- NaTl₃In₂Cl₆ in C2/m: r2SCAN + SOC SOC-induced valence-band spin splitting 0.00 meV, valence-band spin-splitting constant 0.00 eV Å, CB spin splitting 0.00 meV, spin-splitting parameter α of the conduction band 0.00 eV Å
- C₆H₁₈O₈P₂Zn in C2/c: r2SCAN + SOC SOC-induced valence-band spin splitting 0.00 meV, valence-band spin-splitting constant 0.00 eV Å, CB spin splitting 0.00 meV, spin-splitting parameter α of the conduction band 0.00 eV Å
- Ga(IO₃)₃ in P6₃: r2SCAN + SOC SOC-induced valence-band spin splitting 2 meV, CB spin splitting 8 meV, spin-splitting parameter α of the conduction band 0.17 eV Å
- SrHgF₄ in P4/mmm: r2SCAN + SOC SOC-induced valence-band spin splitting 0.00 meV, valence-band spin-splitting constant 0.00 eV Å, CB spin splitting 0.00 meV, spin-splitting parameter α of the conduction band 0.00 eV Å
- NASICON-type KHf₂(PO₄)₃: r2SCAN + SOC SOC-induced valence-band spin splitting 0.00 meV, valence-band spin-splitting constant 0.00 eV Å, CB spin splitting 0.00 meV, spin-splitting parameter α of the conduction band 0.00 eV Å
- Tl2HgBe2F8 in R-3m: r2SCAN + SOC SOC-induced valence-band spin splitting 0.00 meV, valence-band spin-splitting constant 0.00 eV Å, CB spin splitting 0.00 meV, spin-splitting parameter α of the conduction band 0.00 eV Å
- RbAsSe₃ in P2₁: r2SCAN + SOC SOC-induced valence-band spin splitting 99 meV, CB spin splitting 53 meV
- PbAl₂(SeO₃)₄ in P1: r2SCAN + SOC SOC-induced valence-band spin splitting 0.00 meV, CB spin splitting 160 meV
- C₁₂H₁₇N₃O₇ in P1̄: r2SCAN + SOC SOC-induced valence-band spin splitting 0.00 meV, valence-band spin-splitting constant 0.00 eV Å, CB spin splitting 0.00 meV, spin-splitting parameter α of the conduction band 0.00 eV Å
- Sc6MoO12 in R-3: r2SCAN + SOC SOC-induced valence-band spin splitting 0.00 meV, valence-band spin-splitting constant 0.00 eV Å, CB spin splitting 0.00 meV, spin-splitting parameter α of the conduction band 0.00 eV Å
- Ba₃CdTa₂O₉ in P3̄m1: r2SCAN + SOC SOC-induced valence-band spin splitting 0.00 meV, valence-band spin-splitting constant 0.00 eV Å, Δ_SO (conduction band) 0.32 eV, CB spin splitting 0.00 meV, spin-splitting parameter α of the conduction band 0.00 eV Å
- C₁₈H₁₈Cl₂N₂O₂ in P1̄: r2SCAN + SOC SOC-induced valence-band spin splitting 0.00 meV, valence-band spin-splitting constant 0.00 eV Å, CB spin splitting 0.00 meV, spin-splitting parameter α of the conduction band 0.00 eV Å
- Ba3Sn2As4 in C2/c: r2SCAN + SOC SOC-induced valence-band spin splitting 0.00 meV, valence-band spin-splitting constant 0.00 eV Å, CB spin splitting 0.00 meV, spin-splitting parameter α of the conduction band 0.00 eV Å
- InCl₂F in Immm: r2SCAN + SOC SOC-induced valence-band spin splitting 0.00 meV, valence-band spin-splitting constant 0.00 eV Å, CB spin splitting 0.00 meV, spin-splitting parameter α of the conduction band 0.00 eV Å
- C₈H₅F₃O₂ in P2₁/c: r2SCAN + SOC SOC-induced valence-band spin splitting 0.00 meV, valence-band spin-splitting constant 0.00 eV Å, CB spin splitting 0.00 meV, spin-splitting parameter α of the conduction band 0.00 eV Å
- Rb3LaCl6 in R-3: r2SCAN + SOC SOC-induced valence-band spin splitting 0.00 meV, valence-band spin-splitting constant 0.00 eV Å, CB spin splitting 0.00 meV, spin-splitting parameter α of the conduction band 0.00 eV Å
- Hf₃Ni₄As₄ in I4̄2m: r2SCAN + SOC SOC-induced valence-band spin splitting 0.00 meV, valence-band spin-splitting constant 0.09 eV Å, CB spin splitting 0.00 meV, spin-splitting parameter α of the conduction band 0.09 eV Å
- RbLiInF5 in C2/c: r2SCAN + SOC SOC-induced valence-band spin splitting 0.00 meV, valence-band spin-splitting constant 0.00 eV Å, CB spin splitting 0.00 meV, spin-splitting parameter α of the conduction band 0.00 eV Å
- BaV₂O₄(SeO₃)₂·H₂O in P2₁/c: r2SCAN + SOC SOC-induced valence-band spin splitting 0.00 meV, valence-band spin-splitting constant 0.00 eV Å, CB spin splitting 0.00 meV, spin-splitting parameter α of the conduction band 0.00 eV Å
- LaAsTe in Pnma: r2SCAN + SOC SOC-induced valence-band spin splitting 0.00 meV, valence-band spin-splitting constant 0.00 eV Å, CB spin splitting 0.00 meV, spin-splitting parameter α of the conduction band 0.00 eV Å
- Ti₂Ni₂AlBi in I4̄2d: r2SCAN + SOC SOC-induced valence-band spin splitting 0.00 meV, CB spin splitting 11 meV, spin-splitting parameter α of the conduction band 0.24 eV Å
- BiTeSe in C2/m: r2SCAN + SOC SOC-induced valence-band spin splitting 0.00 meV, valence-band spin-splitting constant 0.00 eV Å, CB spin splitting 0.00 meV, spin-splitting parameter α of the conduction band 0.00 eV Å
- SrB2S4 in P21/c: r2SCAN + SOC SOC-induced valence-band spin splitting 0.00 meV, valence-band spin-splitting constant 0.00 eV Å, CB spin splitting 0.00 meV, spin-splitting parameter α of the conduction band 0.00 eV Å
- Tl₃InAt₄ in I4/mmm: r2SCAN + SOC SOC-induced valence-band spin splitting 0.00 meV, valence-band spin-splitting constant 0.00 eV Å, CB spin splitting 0.00 meV, spin-splitting parameter α of the conduction band 0.00 eV Å
- C₂₀H₁₈N₈NiS₄ in P1̄: r2SCAN + SOC SOC-induced valence-band spin splitting 0.00 meV, valence-band spin-splitting constant 0.00 eV Å, CB spin splitting 0.00 meV, spin-splitting parameter α of the conduction band 0.00 eV Å
- TcAlSi in P4/nmm: r2SCAN + SOC SOC-induced valence-band spin splitting 0.00 meV, valence-band spin-splitting constant 0.00 eV Å, CB spin splitting 0.00 meV, spin-splitting parameter α of the conduction band 0.00 eV Å
- C₉H₆N₂O₂S in P1̄: r2SCAN + SOC SOC-induced valence-band spin splitting 0.00 meV, valence-band spin-splitting constant 0.00 eV Å, CB spin splitting 0.00 meV, spin-splitting parameter α of the conduction band 0.00 eV Å
- Cs₂Li₂P₂S₆ in C2/m: r2SCAN + SOC SOC-induced valence-band spin splitting 0.00 meV, valence-band spin-splitting constant 0.00 eV Å, CB spin splitting 0.00 meV, spin-splitting parameter α of the conduction band 0.00 eV Å
- Ba₃Ge₆O₉N₄ in P3: r2SCAN + SOC SOC-induced valence-band spin splitting 3 meV, CB spin splitting 0.00 meV
- Na2Pb(OH)6 in R-3: r2SCAN + SOC SOC-induced valence-band spin splitting 0.00 meV, valence-band spin-splitting constant 0.00 eV Å, CB spin splitting 0.00 meV, spin-splitting parameter α of the conduction band 0.00 eV Å
- Rb₂Si₂S₅ in C2/c: r2SCAN + SOC SOC-induced valence-band spin splitting 0.00 meV, valence-band spin-splitting constant 0.00 eV Å, CB spin splitting 0.00 meV, spin-splitting parameter α of the conduction band 0.00 eV Å
- Sr₃Al₃Ge₂SbO₁₄ in P321: r2SCAN + SOC SOC-induced valence-band spin splitting 12 meV, CB spin splitting 0.00 meV